DFT results

Q: What does r2SCAN give for Ca2PdVO5 in P-1?
A: The net spin moment is 0.06 μ_B/atom.

Q: What does LDA give for VZr$_2$HfN$_4$ in Pmm2?
A: The net spin moment is 0.10 μ_B/atom.

Q: What does r2SCAN give for Co3As4O14 in P-1?
A: The net spin moment is 0.15 μ_B/atom.

Task: estimate the rSCAN result for VTi$_2$HfSe$_8$ in P2.
Answer: net spin moment 0.09 μ_B/atom

Q: What does r2SCAN give for Al$_2$FeLaO$_6$ in R32 (with the lattice vectors of LaLuAl$_2$O$_6$)?
A: The net spin moment is 0.50 μ_B/atom.

Task: estimate the PBE result for Mn2NCl in P-4m2.
Answer: net spin moment 1.28 μ_B/atom

Q: What does PBE give for Ga$_2$Fe$_3$V$_3$C$_2$ in P-4m2?
A: The net spin moment is 0.48 μ_B/atom.

Q: What does AM05 give for barium manganese arsenide in I4/mmm (alternating spin-up and spin-down (110) planes)?
A: The net spin moment is 0.00 μ_B/atom.